CoGa₃ in P4₂/mnm, (100) surface plane, 15.5 Å thick film
functional: PBEsol
E_surf: 1.77 J/m²

HfSeH₂ in R-3m, two-dimensional crystal, 3-layer
functional: r²SCAN+D3(BJ)
directionally averaged hole effective mass (harmonic mean): 0.483 m_0

β1-trinickel silicide
functional: r²SCAN+rVV10
average DOS within approximately ±0.4 eV of the Fermi level: 0.595 states/eV per atom

NiAl₅ in I4/mcm
functional: r²SCAN
average DOS within approximately ±0.4 eV of the Fermi level: 0.267 states/eV per atom

WCo8 in I4/mmm, (001) surface, 7.0 Å film
functional: HSEsol
remark: doubtful
E_vac − EF: 4.23 eV

HfTiS₂Se₂ in C2/m, two-dimensional crystal, 4-layer
functional: r²SCAN+D3(BJ)
ionization potential (IP): 5.84 eV

ZrCoPt₂ in I4/mmm
functional: EAM (force field)
remark: without LO-TO splitting
top zone-centre optical mode: 231 cm⁻¹

AgGa₆ in P4/mmm, point defect V_{Ga}× (12-fold site), 28-atom cell, Ga-rich growth conditions
functional: r²SCAN
E_f: 0.00 eV

WO₃ (tungstia) in Pbcn, point defect Ru_{W}, 1 out of 8
functional: r²SCAN+rVV10
net spin magnetic moment per cell: 2 μB
maximum spin magnetic moment on a single atom: 0.895 μB

MnTiF₆ (manganese fluorotitanate) in Fm-3m
functional: PBEsol
remark: without LO-TO splitting
top zone-centre optical mode: 616 cm⁻¹

HfGe₂Si₃N₈ in C2/m, point defect V_{N}× (next to 2 Ge and 2 Si), 56 atoms per supercell
functional: HSE06
theoretical largest Eg near the Fermi energy: 1.601 eV
theoretical E_LUMO − E_HOMO: 0.000 eV

Co4Ni5 in I4/mmm, (100) surface, 14.7 Å film
functional: HSE06
average DOS within approximately ±0.2 eV of the Fermi level: 0.209 states/eV per atom
spin polarization near EF: 15.70 %
maximum spin magnetic moment on a single atom: 2.246 μB